Relaxed structures from a DFT study of Ti(C6H6) adsorbed on Si/Ti-terminated C54-TiSi2(131) (axes a < b < c)

They can include metastable forms and reference structures, such as a clean host or a free molecule. Learned potentials proposed many of the starting structures, and made any amorphous part.

A slab (C6H6Si48Ti25, net moment 0.2 μB), relaxed in rev-vdW-DF2 with the first 36 atoms held:
85
Lattice="11.2998 0 0 -0.3276 9.7828 0 0 0 25" pbc="T T F"
Ti 2.534 0.134 6.02
Si -0.004 1.211 6
Si 8.731 2.317 6.04
Ti 6.192 3.394 6.02
Si 3.653 4.472 6
Si 1.088 5.578 6.04
Ti 9.849 6.655 6.02
Si 7.311 7.733 6
Si 4.746 8.839 6.04
Si 6.667 0.95 6.575
Si 4.103 2.057 6.615
Ti 1.564 3.134 6.596
Si 10.325 4.211 6.575
Si 7.76 5.317 6.615
Ti 5.221 6.395 6.596
Si 2.682 7.472 6.575
Si 0.117 8.578 6.615
Ti 8.879 9.656 6.596
Si 4.083 0.167 8.302
Si 1.518 1.274 8.342
Ti 10.279 2.351 8.322
Si 7.74 3.428 8.302
Si 5.175 4.535 8.342
Ti 2.636 5.612 8.322
Si 0.098 6.689 8.302
Si 8.832 7.796 8.342
Ti 6.294 8.873 8.322
Si 8.189 1.013 8.918
Ti 5.651 2.09 8.898
Si 3.112 3.168 8.878
Si 0.547 4.274 8.918
Ti 9.308 5.351 8.898
Si 6.769 6.428 8.878
Si 4.204 7.535 8.918
Ti 1.666 8.612 8.898
Si 10.427 9.69 8.878
Si 0.51 2.388 10.621
Si 4.179 5.639 10.611
Si 1.635 6.758 10.645
Si 7.82 8.923 10.618
Si 5.587 0.263 10.681
Ti 3.044 1.326 10.681
Si 9.25 3.529 10.693
Ti 6.705 4.593 10.678
Ti 10.355 7.87 10.71
Ti 9.734 1.051 11.226
Si 7.224 2.152 11.175
Ti 2.094 4.289 11.19
Si 10.89 5.423 11.212
Ti 5.736 7.567 11.199
Si 3.239 8.656 11.175
Si 0.953 0 11.293
Si 4.612 3.257 11.275
Si 8.268 6.526 11.292
Ti 7.109 0.287 12.875
Si 4.667 1.284 12.914
Ti 10.784 3.53 12.894
Si 8.336 4.555 12.95
Ti 3.158 6.779 12.877
Si 0.751 7.741 12.886
Si 1.971 2.467 12.974
Si 5.632 5.723 12.955
Si 9.237 9.066 13.079
Ti 6.201 3.262 13.45
Si 7.229 7.601 13.436
Ti 2.204 9.761 13.449
Si 8.697 2.124 13.498
Si 3.611 4.294 13.483
Si 1.146 5.315 13.51
Ti 9.855 6.586 13.537
Si 4.745 8.632 13.523
Si -0.013 1.138 13.681
Ti -0.278 8.692 14.997
H 9.294 6.143 15.658
C 9.895 7.046 15.921
H 8.132 8.348 16.12
H 0.44 5.908 16.269
C 9.19 8.241 16.367
C -0.068 6.856 16.452
C 0.619 7.922 17.033
C 9.88 9.285 16.982
H 9.687 0.437 17.192
C -0.009 9.199 17.201
H 1.673 7.804 17.288
H 0.865 0.249 17.639

A slab (C6H6Si48Ti25, net moment 0.5 μB), relaxed in rev-vdW-DF2 with the first 36 atoms held:
85
Lattice="11.2998 0 0 -0.3276 9.7828 0 0 0 25" pbc="T T F"
Ti 2.534 0.134 6.02
Si -0.004 1.211 6
Si 8.731 2.317 6.04
Ti 6.192 3.394 6.02
Si 3.653 4.472 6
Si 1.088 5.578 6.04
Ti 9.849 6.655 6.02
Si 7.311 7.733 6
Si 4.746 8.839 6.04
Si 6.667 0.95 6.575
Si 4.103 2.057 6.615
Ti 1.564 3.134 6.596
Si 10.325 4.211 6.575
Si 7.76 5.317 6.615
Ti 5.221 6.395 6.596
Si 2.682 7.472 6.575
Si 0.117 8.578 6.615
Ti 8.879 9.656 6.596
Si 4.083 0.167 8.302
Si 1.518 1.274 8.342
Ti 10.279 2.351 8.322
Si 7.74 3.428 8.302
Si 5.175 4.535 8.342
Ti 2.636 5.612 8.322
Si 0.098 6.689 8.302
Si 8.832 7.796 8.342
Ti 6.294 8.873 8.322
Si 8.189 1.013 8.918
Ti 5.651 2.09 8.898
Si 3.112 3.168 8.878
Si 0.547 4.274 8.918
Ti 9.308 5.351 8.898
Si 6.769 6.428 8.878
Si 4.204 7.535 8.918
Ti 1.666 8.612 8.898
Si 10.427 9.69 8.878
Si 0.529 2.371 10.605
Si 9.283 3.5 10.643
Si 4.16 5.659 10.617
Si 7.829 8.91 10.623
Si 5.6 0.265 10.685
Ti 3.046 1.328 10.681
Ti 6.697 4.607 10.712
Si 1.596 6.787 10.692
Ti 10.361 7.856 10.683
Ti 9.736 1.035 11.203
Si 7.237 2.165 11.188
Ti 2.083 4.302 11.193
Si 10.874 5.404 11.185
Ti 5.745 7.562 11.217
Si 3.242 8.666 11.174
Si 4.604 3.264 11.274
Si 8.274 6.519 11.318
Si 0.628 9.773 11.288
Ti 7.131 0.308 12.882
Si 4.678 1.297 12.932
Ti 10.811 3.512 12.856
Si 8.39 4.474 12.912
Ti 3.139 6.801 12.883
Si 0.69 7.792 12.944
Si 1.975 2.471 12.968
Si 9.291 8.998 12.991
Si 5.617 5.767 13.078
Ti 2.222 9.78 13.448
Si -0.034 1.04 13.494
Ti 6.21 3.301 13.453
Si 3.603 4.317 13.457
Si 1.117 5.346 13.511
Ti 9.831 6.495 13.518
Si 4.727 8.654 13.487
Si 8.792 2.073 13.553
Si 7.239 7.706 13.583
Ti 7.506 5.644 15.016
H 10.419 6.759 15.612
H 10.253 4.249 15.838
C 9.441 6.287 15.88
C 9.423 4.871 16.181
C 8.444 7.117 16.542
H 8.522 8.202 16.466
H 8.23 3.201 16.843
C 8.293 4.287 16.756
C 7.197 5.107 17.195
C 7.366 6.522 17.202
H 6.319 4.652 17.65
H 6.569 7.154 17.596

A slab (C6H6Si48Ti25), relaxed in rev-vdW-DF2 with the first 36 atoms held:
85
Lattice="11.2998 0 0 -0.3276 9.7828 0 0 0 25" pbc="T T F"
Ti 2.534 0.134 6.02
Si -0.004 1.211 6
Si 8.731 2.317 6.04
Ti 6.192 3.394 6.02
Si 3.653 4.472 6
Si 1.088 5.578 6.04
Ti 9.849 6.655 6.02
Si 7.311 7.733 6
Si 4.746 8.839 6.04
Si 6.667 0.95 6.575
Si 4.103 2.057 6.615
Ti 1.564 3.134 6.596
Si 10.325 4.211 6.575
Si 7.76 5.317 6.615
Ti 5.221 6.395 6.596
Si 2.682 7.472 6.575
Si 0.117 8.578 6.615
Ti 8.879 9.656 6.596
Si 4.083 0.167 8.302
Si 1.518 1.274 8.342
Ti 10.279 2.351 8.322
Si 7.74 3.428 8.302
Si 5.175 4.535 8.342
Ti 2.636 5.612 8.322
Si 0.098 6.689 8.302
Si 8.832 7.796 8.342
Ti 6.294 8.873 8.322
Si 8.189 1.013 8.918
Ti 5.651 2.09 8.898
Si 3.112 3.168 8.878
Si 0.547 4.274 8.918
Ti 9.308 5.351 8.898
Si 6.769 6.428 8.878
Si 4.204 7.535 8.918
Ti 1.666 8.612 8.898
Si 10.427 9.69 8.878
Ti 3.075 1.294 10.614
Si 0.495 2.389 10.566
Si 4.167 5.66 10.63
Si 7.838 8.913 10.626
Si 5.607 0.248 10.679
Si 9.248 3.531 10.686
Ti 6.687 4.596 10.701
Si 1.611 6.802 10.704
Ti 10.364 7.847 10.7
Si 7.222 2.145 11.177
Ti 2.08 4.338 11.158
Si 10.888 5.401 11.183
Ti 5.752 7.557 11.21
Si 3.243 8.661 11.22
Ti 9.729 1.049 11.262
Si 4.588 3.257 11.268
Si 8.27 6.519 11.272
Si 0.636 9.781 11.313
Si 2.007 2.384 12.651
Ti 7.131 0.262 12.887
Si 4.704 1.264 12.888
Ti 10.8 3.505 12.877
Si 8.325 4.573 12.949
Ti 3.135 6.782 12.918
Si 5.609 5.741 12.997
Si 0.717 7.812 12.968
Si 9.306 8.956 13.01
Ti 6.185 3.276 13.433
Ti 2.538 0.078 13.541
Si 11.186 1.039 13.545
Si 8.647 2.178 13.48
Si 3.496 4.227 13.519
Ti 9.887 6.511 13.45
Si 7.276 7.56 13.494
Si 4.78 8.605 13.529
Si 1.137 5.243 13.612
Ti 1.411 2.45 15.01
H 2.944 9.706 15.637
C 2.649 0.809 15.906
H 4.379 2.141 16.037
C 3.334 2.011 16.323
H 0.511 9.404 16.295
C 1.322 0.587 16.446
C 2.64 3.046 16.953
C 0.639 1.631 17.075
C 1.25 2.912 17.247
H 3.148 3.989 17.156
H 10.892 1.494 17.35
H 0.703 3.729 17.713
